Calculated properties

We ran PET-OMat-S (machine-learned potential) on hexagonal ZrPtGe (P-6m2) and found that its bulk modulus K is 154 GPa.

We ran PET-OMat-S (machine-learned potential) on Ni3Zn3Ge (R-3m) and found that its bulk modulus K is 128 GPa.

We ran PBEsol on cubic Ca2AgSb (Fm-3m) and found that its bulk modulus K is 46 GPa.

When tetragonal Ti3Ir2Pd (P4/mmm) is calculated with SevenNet-0 (machine-learned potential), the bulk modulus K is 183 GPa.